Task: estimate the LAK on r²SCAN geometries result for an O atom (neighbours Ga at 1.88 Å (which has 3 O), Ga at 1.89 Å (4 O), In at 2.20 Å (5 O); 2.45 Å from the defect) at an O vacancy (charge +1; the missing O was bonded to 2 In and 2 Ga; nearest metals Ga at 1.9 Å, In at 2.1 Å, Ga at 2.5 Å, In at 2.6 Å and Ga at 3.4 Å) in amorphous InGaZnO4 of low density (5.53 g/cm³) (remark: not checked against measurements; a learned potential made the glass; this form is never the stable one in HSE06).
Answer: isotropic ¹⁷O hyperfine constant a_iso -48.1 MHz, principal ¹⁷O hyperfine coupling constant of smallest magnitude -38.4 MHz, principal value of A(¹⁷O) with the second-largest magnitude -38.6 MHz and principal ¹⁷O hyperfine coupling constant of largest magnitude -67.3 MHz

Task: estimate the LAK on r²SCAN geometries result for an O atom (neighbours Ga at 1.87 Å (which has 4 O), Ga at 1.89 Å (3 O), Zn at 2.01 Å (5 O); 3.03 Å from the defect) at an O vacancy holding one H (charge 0; as H on metal; the missing O was bonded to 1 Ga and 3 Zn; nearest metals Zn at 1.7 Å, Zn at 2.0 Å, Ga at 2.2 Å, Zn at 2.7 Å and Ga at 3.3 Å) in amorphous gallium zinc oxide with an atomic Ga:Zn ratio of 1:1 (remark: not checked against measurements; a learned potential made the glass; this form is never the stable one in HSE06).
Answer: isotropic ¹⁷O hyperfine constant a_iso -105 MHz, principal ¹⁷O hyperfine coupling constant of smallest magnitude -83.0 MHz, principal value of A(¹⁷O) with the second-largest magnitude -83.0 MHz and principal ¹⁷O hyperfine coupling constant of largest magnitude -148 MHz